halite-type Al$_{0.67}$Sc$_{0.33}$N with gadolinium replacing 2.08% of the host cations, stress-free, one quasi-random Al31Sc16GdN48 cell by r2SCAN+rVV10 (remark: the same calculation in HSE06 missed its lab check; 4f levels left out) => calculated bandgap (counting any defect levels) 1.46 eV
polar orthorhombic (Pca21) Hf0.5Zr0.5O2 with Ce on 6.25% of the cation sites, (111) film at +2% biaxial strain, one quasi-random Hf15Zr15Ce2O64 cell, uniform polarization reversal with the polar and spacer layers swapping roles by HSE06 on r2SCAN+rVV10 geometries (remark: another path to the same state is lower) => calculated bandgap (at the transition state) 4.10 eV
wurtzite AlN with Ca on 8.33% of the cation sites and Si on 8.33% of the cation sites, (0001) film at +3% biaxial strain, one quasi-random Al40Ca4Si4N48 cell by r2SCAN meta-GGA (remark: the same calculation in HSE06 missed its lab check) => calculated bandgap (counting any defect levels) 3.33 eV
polar orthorhombic (Pca21) Hf0.5Zr0.5O2 with Zn on 9.38% of the cation sites and compensating vacancies on 4.69% of the O sites, stress-free, one quasi-random Zr15Hf14Zn3O61 cell by r2SCAN meta-GGA (remark: not checked against measurements) => calculated bandgap (counting any defect levels) 3.92 eV
Ga/Sb co-substituted anatase TiO$_2$ with 1 Ga and 1 Sb on the Ti sublattice per 8 f.u., lowest arrangement found, stress-free, space group P-42m by DFT-LDA (remark: not checked against measurements) => calculated bandgap 2.25 eV
P42/nmc HfO$_2$ containing 12.5 cation% Gd, 6.25 cation% Ti and compensating vacancies on 3.12% of O sites, stress-free, one quasi-random Hf26Gd4Ti2O62 cell by HSE06 hybrid DFT (remark: not checked against measurements; the tetragonal cell is distorted, and is tetragonal only on average; nearer to cubic than to tetragonal; 4f levels left out) => calculated bandgap (counting any defect levels) 4.82 eV
Mg,O-codoped wurtzite AlN with 8.33% of the cation sites occupied by Mg and 8.33% of the anion sites by O, stress-free, one quasi-random Al44Mg4N44O4 cell, uniform polarization reversal through the layered hexagonal structure by HSE06 on r2SCAN+rVV10 geometries => calculated bandgap (at the transition state) 4.44 eV
wurtzite AlN alloyed with Ca and Ti at 8.33% and 8.33% of the cation sites, respectively, (0001) film at +2% biaxial strain, one quasi-random Al40Ca4Ti4N48 cell by HSE06 on r2SCAN+rVV10 geometries (remark: this method missed its lab check) => calculated bandgap (counting any defect levels) 2.95 eV
rock salt-type AlN:Zn,Ti (25% Zn, 25% Ti, relative to all cations), stress-free, one quasi-random Al24Zn12Ti12N48 cell by r2SCAN meta-GGA (remark: the same calculation in HSE06 missed its lab check) => calculated bandgap (counting any defect levels) 1.16 eV
layered hexagonal (held flat) Al0.67Sc0.33N with Ga on 8.33% of the cation sites, clamped to the wurtzite phase's (0001) plane at +3% biaxial strain, one quasi-random Al28Sc16Ga4N48 cell by DFT-LDA (remark: the same calculation in HSE06 missed its lab check) => calculated bandgap (counting any defect levels) 1.45 eV
polar orthorhombic (Pca21) ZrO2 with Sc on 6.25% of the cation sites and compensating vacancies on 1.56% of the O sites, stress-free, one quasi-random Zr30Sc2O63 cell by r2SCAN+rVV10 (remark: not checked against measurements) => calculated bandgap (counting any defect levels) 3.79 eV
titanium-doped ZrO$_2$ in the polar Pca2_1 phase, Ti on 6.25% of cation sites, (001) film at -2% biaxial strain, one quasi-random Zr30Ti2O64 cell by r2SCAN meta-GGA (remark: not checked against measurements) => calculated bandgap (counting any defect levels) 3.44 eV